DFT results

With MACE-MPA-0+D3(BJ) (machine-learned potential), we obtain for Cd3Zn2SSe4 (R3m) (remark: without LO-TO splitting) a top optical phonon of 283 cm-1. Calculations on CdZn2S2Te (P3m1) with Stillinger-Weber (force field) (remark: without LO-TO splitting) yield a top optical phonon of 425 cm-1. Calculations on Ti2TaMn3 (P4/mmm) with PET-OMat-S (machine-learned potential) (remark: without LO-TO splitting) yield a top optical phonon of 272 cm-1. Calculations on LaPd8In2 (P-1) with PET-OMat-S (machine-learned potential) (remark: without LO-TO splitting) yield a top optical phonon of 172 cm-1. Calculations on Rb2AgRhCl6 (Fm-3m) with PET-OMat-S (machine-learned potential) (remark: without LO-TO splitting) yield a top optical phonon of 296 cm-1. Calculations on SrRuOsO6 (P312) with DFT (PBEsol) (remark: doubtful; without LO-TO splitting) yield a top optical phonon of 643 cm-1. With DFT (PBEsol), we obtain for Co3GaAl2 (P4/mmm) (remark: without LO-TO splitting) a top optical phonon of 400 cm-1. Calculations on La2AgAs (Cmcm) with PET-MAD-S 1.6 (machine-learned potential) (remark: without LO-TO splitting) yield a top optical phonon of 197 cm-1. Calculations on InAl5As6 (C2) with PET-OMAD-S (machine-learned potential) (remark: without LO-TO splitting) yield a top optical phonon of 360 cm-1. With DFT (PBEsol), we obtain for Fe4Rh5Cu (P4/mmm) (remark: without LO-TO splitting) a top optical phonon of 260 cm-1. Calculations on Cs5AuAs2 (R-3m) with PET-OMat-S (machine-learned potential) (remark: without LO-TO splitting) yield a top optical phonon of 172 cm-1. Calculations on CsInBiH (P3m1) with AM05 (remark: without LO-TO splitting) yield a top optical phonon of 1354 cm-1. With PET-MAD-S 1.6 (machine-learned potential), we obtain for Pd5CuIn4 (P4/mmm) (remark: without LO-TO splitting) a top optical phonon of 179 cm-1. Calculations on Sc3CP (Cmcm) with PET-OMAD-S (machine-learned potential) (remark: without LO-TO splitting) yield a top optical phonon of 520 cm-1. With DFT (PBEsol), we obtain for TiTaIn2 (P4/mmm) (remark: without LO-TO splitting) a top optical phonon of 229 cm-1. Calculations on Co5Ag3 (Imm2) with EAM (force field) (remark: without LO-TO splitting) yield a top optical phonon of 262 cm-1. Calculations on CaLaInGa (F-43m) with MACE-MPA-0 (machine-learned potential) (remark: without LO-TO splitting) yield a top optical phonon of 157 cm-1. Calculations on LaGa2Al4 (Cmmm) with PET-OMAD-S (machine-learned potential) (remark: without LO-TO splitting) yield a top optical phonon of 282 cm-1. With DFT (PBEsol), we obtain for Pt2Au3Ag2 (C2/m) (remark: without LO-TO splitting) a top optical phonon of 173 cm-1. Calculations on Zr2FePd (P4/mmm) with PET-OMat-S (machine-learned potential) (remark: doubtful: it relaxed to a cell whose proportions differ from the given one's by over 8%; without LO-TO splitting) yield a top optical phonon of 198 cm-1. Calculations on ordered Ta0.5Nb0.5W (Fm-3m) with DFT (PBEsol) (remark: without LO-TO splitting) yield a top optical phonon of 235 cm-1. With PET-MAD-S 1.6 (machine-learned potential), we obtain for Sc3Pd2Zn (P4/mmm) (remark: without LO-TO splitting) a top optical phonon of 239 cm-1. With DFT (PBEsol), we obtain for Au2Bi3 (P6_3/mmc) (remark: without LO-TO splitting) a top optical phonon of 121 cm-1. Calculations on Cd3ZnS3Te (Cm) with PET-MAD-S 1.6 (machine-learned potential) (remark: without LO-TO splitting) yield a top optical phonon of 296 cm-1.